{"formula": "amorphous indium gallium zinc oxide with an atomic ratio of In:Ga:Zn = 2:1:3", "case": "36 Zn atoms, defect-free quenched configuration #6", "xc": "HSE06 on r2SCAN geometries", "remark": "such values missed their lab check; a learned potential made the glass", "average absolute nuclear quadrupole coupling constant C_Q of ⁶⁷Zn across all sites [MHz]": 21.8, "mean absolute ⁶⁷Zn C_Q of the 26 ZnO4 sites [MHz]": 22.6, "mean absolute ⁶⁷Zn C_Q of the 10 ZnO5 sites [MHz]": 19.8}